First-principles data

AlMnO$_3$ (space group R$\bar{3}$, no. 148) | LDA (remark: not the ground state) | average DOS within approximately ±0.2 eV of the Fermi level 0.690 states/eV per atom | spin polarization near E$_F$ 74.85 % | largest local spin magnetic moment μ$_{spin}$ 3.603 Bohr magnetons